DFT results

orthorhombic Ag3Y6Al2In intermetallic (No. 71) by rev-vdW-DF2 (remark: doubtful: it includes the strain energy of another functional's geometry) -> ΔEf -0.4 eV/atom
rhombohedral potassium silver yttrium iodide (K2AgYI6) (No. 146) by GGA-PBEsol -> CBM effective mass 0.65 m0
tetragonal lithium indium gallium selenide (Li2InGaSe4) (No. 82), external pressure of 6 GPa by r2SCAN+D4 -> calculated minimum direct energy gap 2.734 eV
tetragonal rubidium sodium sulfide (RbNaS) (No. 129), +0.5% strain applied along the [001] axis by PBEsol+D3(BJ) -> calculated band gap 2.6 eV